DFT results

HSE06 run on MoO₆Ra₂Y [Fm3̄m] finished: computed band gap = 0.00 eV
r2SCAN run on Hf₂N₄NbTi [I4̄m2], neutral nitrogen vacancy (next to 3 Hf, 1 Nb and 2 Ti), simulation box of 32 atoms finished: average outward relaxation of the first-neighbor shell around the defect = 0.004 Å, maximum displacement of a host atom from its unrelaxed position = 0.058 Å